DFT results

(010)-oriented La5IrGa2 surface in Pbam, 18.1 Å thick layer | HSE | density of states within about 0.2 eV of the Fermi level 0.788 states/eV per atom
(100)-oriented Ca2Ni2Zn surface in Immm, 4.1 Å thick layer | rev-vdW-DF2 | density of states within about 0.2 eV of the Fermi level 0.556 states/eV per atom
(100)-oriented KAgInCl6 surface in C2, 10.4 Å thick layer | r²SCAN+SOC | density of states within about 0.2 eV of the Fermi level 0.565 states/eV per atom
(010)-oriented Mn2Fe2Co surface in Fmmm, 5.9 Å thick layer | SOGGA (remark: doubtful) | density of states within about 0.2 eV of the Fermi level 1.269 states/eV per atom | spin polarisation near the Fermi level 10.14 % | largest spin moment on one atom 2.857 μB
indium monobismuthide (InBi) in P6_3mc | HSE | density of states within about 0.2 eV of the Fermi level 0.026 states/eV per atom
(101)-oriented PdNi2Al3 surface in P4/mmm, 11.1 Å thick layer | r²SCAN+rVV10 | density of states within about 0.2 eV of the Fermi level 0.448 states/eV per atom
(001)-oriented VRh surface in P2/m, 13.0 Å thick layer | GGA-PBEsol | density of states within about 0.2 eV of the Fermi level 1.005 states/eV per atom
(101)-oriented Ti3InAl2 surface in P4/mmm, 8.4 Å thick layer | HSE | density of states within about 0.2 eV of the Fermi level 0.519 states/eV per atom
HfCoSi in Pnma, (010) surface, 7.6 Å film | LDA | density of states within about 0.2 eV of the Fermi level 0.759 states/eV per atom
(10-10)-oriented Hf2ZrMo3N6 surface in P-62m, 13.2 Å thick layer | GGA-PBEsol | density of states within about 0.2 eV of the Fermi level 0.392 states/eV per atom
InAl8 in I4/mmm, (100) surface, 8.8 Å film | r²SCAN | density of states within about 0.2 eV of the Fermi level 0.354 states/eV per atom
SrCu2As2, (100) film, about 11 Å thick (on the ordered crystal's own axes) | r²SCAN | density of states within about 0.2 eV of the Fermi level 0.313 states/eV per atom
HfZrNbS6 in P312, atomically thin sheet, 4 monolayers | vdW-DF3-opt2 | density of states within about 0.2 eV of the Fermi level 0.493 states/eV per atom
PdAg4Zn5 in P4/mmm, (110) surface, 8.8 Å film | GGA-PBEsol | density of states within about 0.2 eV of the Fermi level 0.329 states/eV per atom
(001)-oriented CaRhSn2 surface in Cmcm, 14.9 Å thick layer | SCAN+rVV10 (remark: doubtful) | density of states within about 0.2 eV of the Fermi level 0.413 states/eV per atom
Pt7Sn3 in C2/m | HSE | density of states within about 0.2 eV of the Fermi level 0.192 states/eV per atom
ZrNi2Sn in P6_3/mmc | r²SCAN+rVV10 | density of states within about 0.2 eV of the Fermi level 0.645 states/eV per atom
tungsten monoboride (WB), slab model of the (100) surface, approx. thickness 10 Å, V instead of the outermost W | GGA-PBEsol | density of states within about 0.2 eV of the Fermi level 0.606 states/eV per atom | spin polarisation near the Fermi level -12.90 % | largest spin moment on one atom 0.316 μB
manganese monogermanide (MnGe) in P6/mmm, (10-10) facet, 15.9 Å thick layer | LDA | density of states within about 0.2 eV of the Fermi level 0.629 states/eV per atom | spin polarisation near the Fermi level -4.89 % | largest spin moment on one atom 2.827 μB
Ta3W2Mo in P2/m, (100) surface, 8.4 Å film | vdW-DF3-opt2 | density of states within about 0.2 eV of the Fermi level 0.941 states/eV per atom
(110)-oriented Fe7Co surface in Fmmm, 9.9 Å thick layer | r²SCAN | density of states within about 0.2 eV of the Fermi level 0.746 states/eV per atom | spin polarisation near the Fermi level -58.76 % | largest spin moment on one atom 3.054 μB
BaCu2Si in P6_3/mmc | MGGAC | density of states within about 0.2 eV of the Fermi level 0.376 states/eV per atom
CeRu2P2 in I4/mmm, (100) surface, 4.0 Å film | GGA-PBEsol | density of states within about 0.2 eV of the Fermi level 1.000 states/eV per atom
(100)-oriented IrPd3 surface in I4/mmm, 3.9 Å thick layer | vdW-DF-cx | density of states within about 0.2 eV of the Fermi level 2.126 states/eV per atom